First-principles data

Q: What does ωB97M-V//ωB97X-D3(BJ) give for the gas-phase protolysis Hf(CH3O)4 + PH3 → Hf(CH3O)3(PH2) + CH3OH (remark: this method missed its lab check on transition metals' reaction enthalpies)?
A: The reaction enthalpy at 298 K is 111.1 kJ/mol, the Gibbs energy of reaction at 100 °C and 1 bar is 100.0 kJ/mol, the Gibbs energy of reaction at 200 °C and 1 bar is 95.9 kJ/mol, the Gibbs energy of reaction at 300 °C and 1 bar is 91.6 kJ/mol and the Gibbs energy of reaction at 400 °C and 1 bar is 87.0 kJ/mol.

Q: What does HISS give for V_O with 2 H added near the interface of Al₂O₃ on As-terminated In₀.₅Ga₀.₅As(001) (a-Al₂O₃, 1.0 Å from interface 1 = upper As-terminated In₀.₅Ga₀.₅As(001) surface in contact with Al₂O₃) (remark: one site in one model; includes a wider rearrangement of the stack; not checked against measurements)?
A: The binding energy (positive if bound) relative to 2 free H atoms (charge 0 before and after) is 4.49 eV, the binding energy (positive if bound) relative to 2 free H atoms (Fermi level at the VBM of In0.5Ga0.5As) is 4.49 eV, the binding energy (positive if bound) relative to 2 free H atoms (Fermi level at mid-gap of In0.5Ga0.5As) is 4.49 eV and the binding energy (positive if bound) relative to 2 free H atoms (Fermi level at the CBM of In0.5Ga0.5As) is 4.49 eV.

Q: What does PBEsol ΔSCF on r²SCAN+rVV10 geometries give for an O atom (bonded to C; O-C 1.15 Å) of intact adsorbed Mo(CO)6 on clean hexagonal La₂O₃(0001) (surface concentration Γ = 0.83 nm⁻²) (remark: not checked against measurements; a bond of the surface opens; a little less sure, as it converged slowly)?
A: The core-level O 1s binding-energy shift (relative to O bonded to C in gaseous hexacarbonylmolybdenum) is -2.46 eV.

Q: What does harmonic transition-state theory on r²SCAN+rVV10//rev-vdW-DF2 give for CH₂* dissociation to CH* + H* on the RuAl(110) surface exposing both Al and Ru (remark: the same calculation in rev-vdW-DF2 missed its lab check on barriers; the slab's lower magnetic state isn't used)?
A: The log10 of the forward rate constant in s⁻¹ (200 °C) is 12.1, the log10 of the forward rate constant in s⁻¹ (300 °C) is 12.3, the log10 of the forward rate constant in s⁻¹ (400 °C) is 12.4 and the log10 of the backward rate constant in s⁻¹ (300 °C, per site at unit coverages) is 4.3.

Q: What does HSE06 hybrid DFT give for the Fe_Ga–Li_Ga complex in monoclinic gallia (charge +1, spin 3, on the Ga site with 4 O at a mean 1.84 Å and the Ga site with 6 O at a mean 2.00 Å, about C1 symmetry, nucleus: Li with 4 O at 1.85 to 1.96 Å, part of the defect, 3.32 Å from the atom with the most spin)?
A: The principal ⁷Li hyperfine value (smallest in size) is 0.25 MHz, the principal ⁷Li hyperfine value (middle in size) is -0.98 MHz and the principal ⁷Li hyperfine value (largest in size) is -1.47 MHz.

Q: What does harmonic transition-state theory on optB88-vdW//rev-vdW-DF2 give for the reaction Co(iPr-amd)2* → Co(iPr-amd)* + iPr-amd* on Co/Si-terminated CoSi(100) precovered with 10.2 H per nm² (1.56 nm² cell, iPr-amd: N,N'-diisopropylacetamidinate) (remark: the same calculation in rev-vdW-DF2 missed its lab check on clean surfaces' barriers; only an estimate, as no saddle converged; may be too fast, as any rise to the separated fragments isn't counted)?
A: The log10 of the reaction probability per collision from the gas (300 °C, if the layer doesn't block it) is 0.0.

Task: estimate the HSE06 ΔSCF on r²SCAN+rVV10 geometries result for a surface Hf atom (bonded to 6 O, and to Si of the adsorbate; 1.1 Å below the adsorbate-free surface's top heavy atom) beside the adsorbed product of the step SiCl3* → SiCl2* + Cl* (earlier: Si2Cl6 dissociates at its bond to SiCl3; SiCl3 = trichlorosilyl) on clean m-HfO₂(1̄11) (surface concentration Γ = 0.76 nm⁻²) (remark: its lab check passed, but had no case like this; its calibration, in a metal, may not carry over; the product may have lower forms; less sure for a transition metal in a compound).
Answer: core-level Hf 4f7/2 binding energy (from the vacuum level of the adsorbate-free surface, calibrated to one measured line) 21.55 eV

Task: estimate the r²SCAN ΔSCF result for a Zn atom (neighbours O at 1.92, 1.93 and 1.94 Å; nearest metal In at 2.83 Å; 2.1 Å from the defect) at an O vacancy (charge +2; the missing O was bonded to 2 In and 2 Zn; nearest metals Zn at 2.1 Å, In at 2.4 Å, Zn at 2.5 Å, In at 2.7 Å and In at 3.2 Å) in amorphous indium zinc oxide with an atomic In:Zn ratio of 2:1 (remark: not checked against measurements; a learned potential made the glass; without the cell's charged background, about 0.2 eV higher per unit of positive charge).
Answer: core-level Zn 2p binding-energy shift (relative to its element's mean in the defect-free film) 0.71 eV

Task: estimate the ωB97M-V/C-PCM//B3LYP-D4 result for the breaking of the Mo-O bond in a cluster model of MoO₃, MoO₂(OH)-OMoO₂OH, on reaction with HF in the aqueous phase (explicit solvation by 2 further H2O, 1 mol dm⁻³ etchant, mechanism in which the metal first coordinates the new ligand) (remark: this method missed its lab check; includes the metal's uptake of water; the metal may hold too few waters; forms with a further bridge, which can be much lower, were left out).
Answer: Gibbs energy of the reactant complex relative to the separated reactants (25 °C) -12.9 kJ/mol, Gibbs energy of the first transition state relative to the separated reactants (Mo-F forms and H transfer, 25 °C) 12.1 kJ/mol, Gibbs energy of the intermediate relative to the separated reactants (with the bond whole and a new group other than water on the metal, 25 °C) -28.6 kJ/mol, Gibbs energy of the second transition state relative to the separated reactants (Mo-O breaks and H transfer, 25 °C) 5.2 kJ/mol and Gibbs energy of the product complex relative to the separated reactants (25 °C) -10.0 kJ/mol

Task: estimate the rev-vdW-DF2 result for Pd in place of one Si atom 2.7 Å below the Si-terminated hexagonal MoSi2(10-11) surface.
Answer: height of Pd above the clean surface's top atoms -2.59 Å, displacement of Pd from the lattice site 0.16 Å, distance from Pd to the nearest Si 2.54 Å, distance from Pd to the nearest Mo 2.63 Å, Bader charge of Pd -0.71 e and largest displacement of a host atom 0.24 Å

Q: What does LAK on r²SCAN geometries give for an O atom (bonded to 3 In and 1 Ga; 2.68 Å from the defect) at an O vacancy (charge +2; the missing O was bonded to 2 In and 1 Ga; nearest metals Ga at 1.7 Å, In at 2.1 Å, In at 2.3 Å, In at 3.2 Å and Ga at 3.3 Å) in amorphous mixed oxide of indium, gallium and zinc in the atomic proportions 3:1:1 (remark: such values missed their lab check; a learned potential made the glass; the sign means little, as η is near 1)?
A: The quadrupole coupling C_Q of ¹⁷O is -3.27 MHz.

Q: What does r²SCAN+rVV10 with HSE06 band edges give for K replacing Zn in ZnTe in No. 216 (optimal growth conditions for doping, K at -1.99 eV and Zn at -0.96 eV on a chemical-potential scale where the pure elements are 0) (remark: not converged with the cell's size; not checked against measurements)?
A: The formation energy with Fermi level at valence band top (charge +1) is 2.02 eV, the formation energy with Fermi level at valence band top (charge -1) is 2.81 eV and the formation energy with Fermi level in mid gap is 1.65 eV.